crystal; system; method; remark; result
dissociation of adsorbed CH2NC(CH3)NC into adsorbed CHNC(CH3)NC and H on Ru(10-15); -; optB88-vdW//rev-vdW-DF2; not checked against measurements; reaction energy E_rxn, non-interacting separate adsorbates -0.07 eV
reaction H2* + Br* → HBr* + H* on Si-terminated hexagonal MoSi2(10-11); -; r2SCAN+rVV10//rev-vdW-DF2; "not checked against measurements; the surface itself rearranges"; reaction energy E_rxn, non-interacting separate adsorbates 0.79 eV
the reaction Ni(cyclo[CCHCHCHCH])* → Ni* + cyclo[CCHCHCHCH]* on Ni/Si-terminated NiSi(111); -; optB88-vdW//rev-vdW-DF2; this method puts whole depositions too far uphill; reaction energy E_rxn, non-interacting separate adsorbates 0.18 eV
Mo(110) (clean surface); "reaction Mo(CO)6 → Mo(CO)5* + CO* at a full inhibitor layer of bis(dimethylamino)dimethylsilane (bound by SiMe2(NMe2)2 → SiC6H17N2* + ½ H2; 2.0 per nm²), 1.54 nm² cell"; rev-vdW-DF2//r2SCAN+rVV10; "not checked against measurements; the inhibitors move aside, over an unknown barrier"; adsorbed-product state energy with respect to the isolated reactants -2.59 eV
CH3CH(CH2)CH3(a) → CH3C(CH2)CH3(a) + H(a) on the Al-terminated (110) face of Al3Ta; -; r2SCAN+rVV10//rev-vdW-DF2; not checked against measurements; reaction energy E_rxn, non-interacting separate adsorbates 0.74 eV
O-terminated TiN(111) with 1 ML O on the sites of the next N layer and H on 1/3 of the O atoms; reaction O-H* + MoF6 → O-MoF5* + HF, 0.93 nm² cell; rev-vdW-DF2//r2SCAN+rVV10; not checked against measurements; "adsorbed-product state energy with respect to the isolated reactants -0.74 eV; net reaction energy with reactants and products at infinite separation -0.74 eV; gaseous product desorption energy 0.00 eV"
reaction cyclo[CH(SiCl2)CHCHCHCH]* → cyclo[CH(SiCl)CHCHCHCH]* + Cl* on Si-terminated TiSi(210) (axes b < c < a); -; r2SCAN+rVV10//rev-vdW-DF2; not checked against measurements; reaction energy E_rxn, non-interacting separate adsorbates -0.11 eV
the reaction Al(Me-amd)I2* → Al(Me-amd)I* + I* on Al/Sc-terminated Al3Sc(111); Me-amd: N,N'-dimethylacetamidinate; optB88-vdW//rev-vdW-DF2; "this method puts whole depositions too far uphill; an adsorbate has partly split"; reaction energy E_rxn, non-interacting separate adsorbates -0.15 eV
amorphous Al2O3 with 7.2×10¹⁴ OH/cm²; reaction O-H* + SiMe2(nOct)(NMe2) → O-SiMe2(nOct)* + HNMe2 (SiMe2(nOct)(NMe2) = (dimethylamino)dimethyl(octyl)silane), 2.22 nm² cell; optB88-vdW//r2SCAN+rVV10; "not checked against measurements; one patch of a glass that a learned potential made; the slab has a lower form"; "adsorbed-product state energy with respect to the isolated reactants -1.85 eV; net reaction energy with reactants and products at infinite separation -1.25 eV; ΔE_rxn (separated reactants → separated products, surface annealed) -1.47 eV; gaseous product desorption energy 0.60 eV"
dissociation of adsorbed SiCl(CH3)2 into adsorbed Si(CH3)2 and Cl on Cu(111); -; rev-vdW-DF2; not checked against measurements; reaction energy E_rxn, non-interacting separate adsorbates 0.16 eV
Re(0001) with 1.0 F per nm² on its terrace; etch step *Re + *F → ReF(g) (the Re is an adatom, and takes F from the terrace), 1.05 nm² cell; RPBE//r2SCAN+rVV10; "not checked against measurements; the open-shell product is less sure"; "ΔE to the separated products 5.11 eV; energy change on desorption of the gaseous product 6.44 eV"
dissociation of adsorbed CNH2 into adsorbed CNH and H on Ni(111); -; optB88-vdW//rev-vdW-DF2; not checked against measurements; reaction energy E_rxn, non-interacting separate adsorbates 0.12 eV
reaction W((CH3)3CN)2(N(CH3)2)2* → W((CH3)3CN)(N(CH3)2)2* + (CH3)3CN* on Si-terminated tetragonal WSi2(112); -; optB88-vdW//rev-vdW-DF2; this method puts whole depositions too far uphill; reaction energy E_rxn, non-interacting separate adsorbates -1.37 eV
amorphous SiO2 with 4.1×10¹⁴ OH/cm²; "reaction O-[C5H13O2Si]* + Hf(OtBu)4 → O-Hf(OtBu)3* + [C5H13O2Si]OtBu (Hf(OtBu)4 = tetrakis(tert-butoxo)hafnium) at a full inhibitor layer of trimethoxy(propyl)silane (bound by Si(nPr)(OMe)3 + H* → SiC5H13O2* + CH4O; 2.8 per nm²), less one molecule per cell,, 1.45 nm² cell"; r2SCAN+rVV10; "not checked against measurements; one patch of a glass that a learned potential made; the separated products may be too high; the slab has a lower form"; net reaction energy with reactants and products at infinite separation -0.48 eV
reaction AlH* → Al* + H* on Al-terminated θ-CuAl2(001); -; optB88-vdW//rev-vdW-DF2; this method puts whole depositions too far uphill; reaction energy E_rxn, non-interacting separate adsorbates 0.00 eV
W(110) (clean surface); "reaction MoF6 → MoF5* + F* at a full inhibitor layer of trimethoxy(propyl)silane (bound by Si(nPr)(OMe)3 → SiC5H13O2* + CH2O* + ½ H2; 2.0 per nm²), 1.48 nm² cell"; rev-vdW-DF2//r2SCAN+rVV10; "not checked against measurements; the inhibitors move aside, over an unknown barrier"; adsorbed-product state energy with respect to the isolated reactants -2.23 eV
dissociation step SiBr2CH3(a) → CH3(a) + SiBr2(a) on the Si-terminated C49-TiSi2(021) slab (bulk cell with a < c < b); -; RPBE//rev-vdW-DF2; not checked against measurements; reaction energy E_rxn, non-interacting separate adsorbates -0.21 eV
the reaction SiH2* → SiH* + H* on Ru/Si-terminated CsCl-type RuSi(110); -; RPBE//rev-vdW-DF2; not checked against measurements; reaction energy E_rxn, non-interacting separate adsorbates 0.21 eV
Cu2O(100) with 5.6 bridging OH per nm² (a model of copper's native oxide); reaction OH* + H2 → H* + H2O, 1.43 nm² cell; r2SCAN+rVV10; "not checked against measurements; the gaseous product is hardly bound there"; adsorbed-product state energy with respect to the isolated reactants 0.52 eV
amorphous SiOₓ with x = 1.75 (modelled as Si40O70); reaction Si-O + H2O → Si-OH + H-O of one molecule with one Si-O bond, at one 1.63 Å bond picked for a low transition state, with the attacked Si bonded to 4 O, and the leaving O to 2 Si at an angle of 137° to the bond; PBE0-D3(BJ) on r2SCAN+rVV10 geometries; "the same calculation in r2SCAN+rVV10 missed its lab check on reaction energies; the glass is a bond-switching model"; ΔE_rxn (vs. free molecule + empty glass, negative = favourable) -0.33 eV
reaction Pt(MeCp)(CH2)(CH3)2* → Pt(MeCp)(CH3)2* + CH2* on Pt(111); -; RPBE//rev-vdW-DF2; this method puts whole depositions too far uphill; reaction energy E_rxn, non-interacting separate adsorbates -0.53 eV
reaction CH2NC* → CH2* + CN* on Ni-terminated δ-Ni2Si(100) (axes b < a < c); -; r2SCAN+rVV10//rev-vdW-DF2; not checked against measurements; reaction energy E_rxn, non-interacting separate adsorbates -0.47 eV
reaction AlH(Cp)* → AlH* + (Cp)* on Al-terminated γ-TiAl(110); -; r2SCAN+rVV10//rev-vdW-DF2; "this method puts whole depositions too far uphill; the slab's lower magnetic state isn't used"; reaction energy E_rxn, non-interacting separate adsorbates 0.32 eV
reaction Al(acac)* → Al* + acac* on Al-terminated RuAl(100); acac: acetylacetonate; r2SCAN+rVV10//rev-vdW-DF2; this method puts whole depositions too far uphill; reaction energy E_rxn, non-interacting separate adsorbates 1.17 eV